According to PBEsol, the (11-20) surface plane of rhombohedral AlAs2B [R3m] (5.5 Å thick film) (remark: doubtful) has a work function φ of 5.0 eV. According to r²SCAN+rVV10, the (100) surface plane of orthorhombic molybdenum diphosphide (MoP2) [Cmc21] (6.2 Å thick film) has a work function φ of 4.6 eV. According to mBEEF, the (110) surface of MgZrPd2 [Fm-3m] (4.6 Å film) has a work function φ of 3.9 eV. At the rev-vdW-DF2 level, a sheet of NbMo2SSe5 (remark: doubtful) shows a work function φ of 5.6 eV. At the HSE06 level, the (11-20) surface plane of rhombohedral NaS2Zr [R-3m] (7.2 Å thick film) shows a work function φ of 3.5 eV. At the HSE03 level, a (110) surface slab of BiInMgSn (roughly 7 angstroms thick, using the ordered phase's crystallographic axes) (remark: doubtful: this k-mesh is coarse for a metal) shows a work function φ of 4.1 eV. At the r2SCAN level, the (001) surface plane of monoclinic CoCu2 [P2/m] (12.3 Å thick film) shows a work function φ of 4.9 eV. At the PBEsol level, the (110) surface plane of cubic NiPtScSn [F-43m] (9.0 Å thick film) shows a work function φ of 3.9 eV. According to PBEsol, the (11-20) surface of RuO3 [P6322] (7.1 Å film) has a work function φ of 6.6 eV. At the r2SCAN level, the (010) surface plane of monoclinic CCrMoSi2Y2 [Cm] (3.7 Å thick film) shows a work function φ of 3.6 eV. According to v2-sregTM, the (10-10) surface plane of trigonal Bi2Hg [P-3m1] (11.7 Å thick film) has a work function φ of 4.2 eV. At the r²SCAN+SOC level, the (110) surface plane of cubic IrMoTaTi [F-43m] (4.4 Å thick film) shows a work function φ of 4.4 eV. According to HSEsol, the (110) surface plane of tetragonal CoFe6NiPt2 [P4mm] (5.8 Å thick film) has a work function φ of 4.8 eV. At the optB88-vdW level, the (100) surface of Ca2Pt2Ge [Fdd2] (9.7 Å film) shows a work function φ of 3.6 eV. According to LDA, the (10-10) surface plane of trigonal Al5Ni [P-3m1] (4.9 Å thick film) has a work function φ of 4.2 eV. At the PBEsol+SOC level, the (311) surface of RhCo3 [Pm-3m] (4.3 Å film) shows a work function φ of 4.8 eV.